Computed values

BaAl2TiO6 (I-42m) by MACE-MPA-0+D3(BJ) (machine-learned potential) => lowest zone-centre optic mode frequency (negative when imaginary) -275.7 cm^-1
W2Ga3 (P4/m) by PET-OMat-S (machine-learned potential) => lowest zone-centre optic mode frequency (negative when imaginary) 56.09 cm^-1
Mg2CdCaTe4 (Cm) by DFT-PBEsol => lowest zone-centre optic mode frequency (negative when imaginary) 17.66 cm^-1
GaAlSb2 (Cm) by PET-MAD-S 1.6 (machine-learned potential) => lowest zone-centre optic mode frequency (negative when imaginary) 48.72 cm^-1
Se (P3_121), uniaxially strained by +2% along [0001] by optB88-vdW => lowest zone-centre optic mode frequency (negative when imaginary) 115.3 cm^-1
Cd2HfZrO6 (Fm-3m) by DFT-PBE => lowest zone-centre optic mode frequency (negative when imaginary) -297.5 cm^-1
Ge2SSe (R-3m), at 2 gigapascals by PET-OMAD-S (machine-learned potential) => lowest zone-centre optic mode frequency (negative when imaginary) -66.90 cm^-1
ScTaO4 (Cmmm) by MACE-MPA-0+D3(BJ) (machine-learned potential) => lowest zone-centre optic mode frequency (negative when imaginary) 46.55 cm^-1
GaAl2As3 (P3m1), ε_biax = +2.4% in the (0001) plane, all other strains zero by GFN1-xTB (tight binding) => lowest zone-centre optic mode frequency (negative when imaginary) 46.60 cm^-1
NiCuAl (Pmmm) by MACE-MPA-0 (machine-learned potential) => lowest zone-centre optic mode frequency (negative when imaginary) -86.05 cm^-1
AlGaP2 (P-4m2) by DFT (LDA) => lowest zone-centre optic mode frequency (negative when imaginary) 119.2 cm^-1, one-third of the trace of the high-frequency dielectric tensor 9.482
InGa4Sb5 (I-4) by MACE-MPA-0 (machine-learned potential) => lowest zone-centre optic mode frequency (negative when imaginary) 63.59 cm^-1